Simulation summary

a Cr adatom on Pt(100) was studied in transition-state theory on RPBE with r²SCAN+rVV10's prefactor (remark: the same calculation in r2SCAN+rVV10 missed its lab check on barriers), where its site-to-site jump frequency per path along the easiest direction at 25 °C equals 0.0066 s⁻¹, its site-to-site jump frequency per path along the easiest direction at 100 °C equals 6.2 s⁻¹, its site-to-site jump frequency per path along the easiest direction at 250 °C equals 15000 s⁻¹ and its site-to-site jump frequency per path along the easiest direction at 400 °C equals 1.1e+06 s⁻¹. a single Al adatom on monolayer WS2 was studied in transition-state theory on rev-vdW-DF2 with r²SCAN+rVV10's prefactor (remark: the same calculation in r2SCAN+rVV10 missed its lab check on barriers), where its site-to-site jump frequency per path along the easiest direction at 25 °C equals 7.8e+09 s⁻¹, its site-to-site jump frequency per path along the easiest direction at 100 °C equals 2.7e+10 s⁻¹ and its site-to-site jump frequency per path along the easiest direction at 250 °C equals 1.1e+11 s⁻¹. a single Ni atom adsorbed on the Ru(0001) surface at a biaxial tensile strain of 3% was studied in transition-state theory on RPBE with r²SCAN+rVV10's prefactor (remark: not checked against measurements), where its site-to-site jump frequency per path along the easiest direction at 25 °C equals 3.8e+06 s⁻¹, its site-to-site jump frequency per path along the easiest direction at 100 °C equals 6.1e+07 s⁻¹, its site-to-site jump frequency per path along the easiest direction at 250 °C equals 1.5e+09 s⁻¹ and its site-to-site jump frequency per path along the easiest direction at 400 °C equals 8.5e+09 s⁻¹. Within transition-state theory on r²SCAN+rVV10 with PBEsol's prefactor, a single Fe adatom on Rh(111) (remark: this method missed its lab check on barriers; the slab's magnetism may be an artefact) is found to have a site-to-site jump frequency per path along the easiest direction at 25 °C of 1.5e+09 s⁻¹, a site-to-site jump frequency per path along the easiest direction at 100 °C of 6.7e+09 s⁻¹, a site-to-site jump frequency per path along the easiest direction at 250 °C of 3.8e+10 s⁻¹ and a site-to-site jump frequency per path along the easiest direction at 400 °C of 9.9e+10 s⁻¹. Within transition-state theory on r²SCAN+rVV10, a single Ag atom adsorbed on the Al(111) surface at a biaxial tensile strain of 1.5% (remark: not checked against measurements; only a scale, as the barrier is under 3 kT) is found to have a site-to-site jump frequency per path along the easiest direction at 100 °C of 1.2e+11 s⁻¹, a site-to-site jump frequency per path along the easiest direction at 250 °C of 2.5e+11 s⁻¹ and a site-to-site jump frequency per path along the easiest direction at 400 °C of 3.7e+11 s⁻¹. an isolated Co atom adsorbed on Ir(111) covered by two pseudomorphic Ru overlayers was studied in transition-state theory on r²SCAN+rVV10 (remark: not checked against measurements; the added element's arrangement is assumed), where its site-to-site jump frequency per path along the easiest direction at 25 °C equals 1.7e+08 s⁻¹, its site-to-site jump frequency per path along the easiest direction at 100 °C equals 1.2e+09 s⁻¹, its site-to-site jump frequency per path along the easiest direction at 250 °C equals 1.2e+10 s⁻¹ and its site-to-site jump frequency per path along the easiest direction at 400 °C equals 4.1e+10 s⁻¹. Within transition-state theory on r²SCAN+rVV10 with RPBE's prefactor, a Sn adatom on Ni(111) (remark: this method missed its lab check on barriers; only a scale, as the barrier is under 3 kT) is found to have a site-to-site jump frequency per path along the easiest direction at 25 °C of 7.1e+10 s⁻¹, a site-to-site jump frequency per path along the easiest direction at 100 °C of 1.2e+11 s⁻¹, a site-to-site jump frequency per path along the easiest direction at 250 °C of 2.3e+11 s⁻¹ and a site-to-site jump frequency per path along the easiest direction at 400 °C of 3.3e+11 s⁻¹. Within transition-state theory on RPBE with r²SCAN+rVV10's prefactor, a Ni adatom on Mo(211) (remark: the same calculation in r2SCAN+rVV10 missed its lab check on barriers) is found to have a site-to-site jump frequency per path along the easiest direction at 25 °C of 1.2e+06 s⁻¹, a site-to-site jump frequency per path along the easiest direction at 100 °C of 2.3e+07 s⁻¹, a site-to-site jump frequency per path along the easiest direction at 250 °C of 7e+08 s⁻¹ and a site-to-site jump frequency per path along the easiest direction at 400 °C of 4.6e+09 s⁻¹. a Pb adatom on Au(111) was studied in transition-state theory on RPBE with r²SCAN+rVV10's prefactor (remark: the same calculation in r2SCAN+rVV10 missed its lab check on barriers; only a scale, as the barrier is under 3 kT), where its site-to-site jump frequency per path along the easiest direction at 25 °C equals 6.6e+10 s⁻¹, its site-to-site jump frequency per path along the easiest direction at 100 °C equals 1.2e+11 s⁻¹, its site-to-site jump frequency per path along the easiest direction at 250 °C equals 2.2e+11 s⁻¹ and its site-to-site jump frequency per path along the easiest direction at 400 °C equals 3.2e+11 s⁻¹. a single Hf adatom on W(110) was studied in transition-state theory on PBEsol with r²SCAN+rVV10's prefactor (remark: the same calculation in r2SCAN+rVV10 missed its lab check on barriers), where its site-to-site jump frequency per path along the easiest direction at 25 °C equals 1500 s⁻¹, its site-to-site jump frequency per path along the easiest direction at 100 °C equals 93000 s⁻¹, its site-to-site jump frequency per path along the easiest direction at 250 °C equals 1e+07 s⁻¹ and its site-to-site jump frequency per path along the easiest direction at 400 °C equals 1.4e+08 s⁻¹. Within transition-state theory on rev-vdW-DF2, Cl/1T-HfS2 monolayer (single adatom) (remark: the same calculation in r2SCAN+rVV10 missed its lab check on barriers; the prefactor is assumed, and may be tenfold off) is found to have a site-to-site jump frequency per path along the easiest direction at 25 °C of 2.1e+07 s⁻¹, a site-to-site jump frequency per path along the easiest direction at 100 °C of 3.3e+08 s⁻¹, a site-to-site jump frequency per path along the easiest direction at 250 °C of 8.2e+09 s⁻¹ and a site-to-site jump frequency per path along the easiest direction at 400 °C of 5.3e+10 s⁻¹. Within transition-state theory on PBEsol with r²SCAN+rVV10's prefactor, a Cl adatom on Mg(0001) (remark: the same calculation in r2SCAN+rVV10 missed its lab check on barriers; only a scale, as the barrier is under 3 kT) is found to have a site-to-site jump frequency per path along the easiest direction at 400 °C of 2.4e+11 s⁻¹. a single Al adatom on graphene under 1.5% of biaxial tension was studied in transition-state theory on r²SCAN+rVV10 (remark: this method missed its lab check on barriers), where its site-to-site jump frequency per path along the easiest direction at 25 °C equals 4.1e+10 s⁻¹ and its site-to-site jump frequency per path along the easiest direction at 100 °C equals 9e+10 s⁻¹. Within transition-state theory on RPBE with rev-vdW-DF2's prefactor, In_1 on clean RuAl(110) (remark: the same calculation in r2SCAN+rVV10 missed its lab check on barriers) is found to have a site-to-site jump frequency per path along the easiest direction at 25 °C of 5.1e+08 s⁻¹, a site-to-site jump frequency per path along the easiest direction at 100 °C of 3e+09 s⁻¹, a site-to-site jump frequency per path along the easiest direction at 250 °C of 2.3e+10 s⁻¹ and a site-to-site jump frequency per path along the easiest direction at 400 °C of 7.2e+10 s⁻¹. Within transition-state theory on rev-vdW-DF2 with r²SCAN+rVV10's prefactor, Si_1 on clean GaAs(110) (remark: the same calculation in r2SCAN+rVV10 missed its lab check on barriers; the adatom is metastable, as it's lower once it enters or rearranges the surface) is found to have a site-to-site jump frequency per path along the easiest direction at 25 °C of 36000 s⁻¹, a site-to-site jump frequency per path along the easiest direction at 100 °C of 1.5e+06 s⁻¹, a site-to-site jump frequency per path along the easiest direction at 250 °C of 1.1e+08 s⁻¹ and a site-to-site jump frequency per path along the easiest direction at 400 °C of 1.1e+09 s⁻¹. a single Pd adatom on monolayer h-BN was studied in transition-state theory on HSE06//r²SCAN+rVV10 with r²SCAN+rVV10's prefactor (remark: the same calculation in r2SCAN+rVV10 missed its lab check on barriers; only a scale, as the barrier is under 3 kT), where its site-to-site jump frequency per path along the easiest direction at 400 °C equals 1.1e+11 s⁻¹. a single W adatom on Ta(110) with 0.25 ML Zr substituted into the top layer was studied in transition-state theory on RPBE with r²SCAN+rVV10's prefactor (remark: not checked against measurements; the added element's arrangement is assumed), where its site-to-site jump frequency per path along the easiest direction at 25 °C equals 1.7e-14 s⁻¹, its site-to-site jump frequency per path along the easiest direction at 100 °C equals 3.2e-09 s⁻¹, its site-to-site jump frequency per path along the easiest direction at 250 °C equals 0.0033 s⁻¹ and its site-to-site jump frequency per path along the easiest direction at 400 °C equals 7.2 s⁻¹. a single Ti atom adsorbed on the Cu(111) surface at a biaxial tensile strain of 3% was studied in transition-state theory on r²SCAN+rVV10 (remark: not checked against measurements; only a scale, as the barrier is under 3 kT), where its site-to-site jump frequency per path along the easiest direction at 25 °C equals 1.2e+12 s⁻¹, its site-to-site jump frequency per path along the easiest direction at 100 °C equals 1.3e+12 s⁻¹, its site-to-site jump frequency per path along the easiest direction at 250 °C equals 1.4e+12 s⁻¹ and its site-to-site jump frequency per path along the easiest direction at 400 °C equals 1.5e+12 s⁻¹. a P adatom on Re(0001) was studied in transition-state theory on PBEsol with r²SCAN+rVV10's prefactor (remark: the same calculation in r2SCAN+rVV10 missed its lab check on barriers), where its site-to-site jump frequency per path along the easiest direction at 25 °C equals 8.7e+08 s⁻¹, its site-to-site jump frequency per path along the easiest direction at 100 °C equals 4.8e+09 s⁻¹, its site-to-site jump frequency per path along the easiest direction at 250 °C equals 3.4e+10 s⁻¹ and its site-to-site jump frequency per path along the easiest direction at 400 °C equals 1e+11 s⁻¹. Within transition-state theory on RPBE with PBEsol's prefactor, a H adatom on Pd(100) (remark: the same calculation in r2SCAN+rVV10 missed its lab check on barriers; the saddle is unconfirmed; the slab's magnetism may be an artefact; only a scale, as the barrier is under 3 kT) is found to have a site-to-site jump frequency per path along the easiest direction at 25 °C of 7e+10 s⁻¹, a site-to-site jump frequency per path along the easiest direction at 100 °C of 1.5e+11 s⁻¹, a site-to-site jump frequency per path along the easiest direction at 250 °C of 3.5e+11 s⁻¹ and a site-to-site jump frequency per path along the easiest direction at 400 °C of 5.2e+11 s⁻¹. Within transition-state theory on PBEsol with r²SCAN+rVV10's prefactor, one Sn adatom on unpassivated Si(100) with buckled Si–Si dimers in a p(2×2) arrangement (remark: the same calculation in r2SCAN+rVV10 missed its lab check on barriers; assumes that the spin changes freely along the path) is found to have a site-to-site jump frequency per path along the easiest direction at 25 °C of 7300 s⁻¹, a site-to-site jump frequency per path along the easiest direction at 100 °C of 380000 s⁻¹, a site-to-site jump frequency per path along the easiest direction at 250 °C of 3.4e+07 s⁻¹ and a site-to-site jump frequency per path along the easiest direction at 400 °C of 4e+08 s⁻¹. Within transition-state theory on PBEsol, a N adatom on Zr(0001) (remark: the same calculation in r2SCAN+rVV10 missed its lab check on barriers; the adatom is metastable, as it's lower once it enters or rearranges the surface) is found to have a site-to-site jump frequency per path along the easiest direction at 25 °C of 2.7 s⁻¹, a site-to-site jump frequency per path along the easiest direction at 100 °C of 960 s⁻¹, a site-to-site jump frequency per path along the easiest direction at 250 °C of 790000 s⁻¹ and a site-to-site jump frequency per path along the easiest direction at 400 °C of 3.3e+07 s⁻¹. a single Ti adatom on Ag(100) was studied in transition-state theory on RPBE with r²SCAN+rVV10's prefactor (remark: the same calculation in r2SCAN+rVV10 missed its lab check on barriers), where its site-to-site jump frequency per path along the easiest direction at 25 °C equals 560 s⁻¹, its site-to-site jump frequency per path along the easiest direction at 100 °C equals 55000 s⁻¹, its site-to-site jump frequency per path along the easiest direction at 250 °C equals 1e+07 s⁻¹ and its site-to-site jump frequency per path along the easiest direction at 400 °C equals 1.9e+08 s⁻¹. Zr_1 on clean TaC(100) was studied in transition-state theory on rev-vdW-DF2 with r²SCAN+rVV10's prefactor (remark: the same calculation in r2SCAN+rVV10 missed its lab check on barriers; only a scale, as the barrier is under 3 kT), where its site-to-site jump frequency per path along the easiest direction at 250 °C equals 9.6e+10 s⁻¹ and its site-to-site jump frequency per path along the easiest direction at 400 °C equals 1.7e+11 s⁻¹.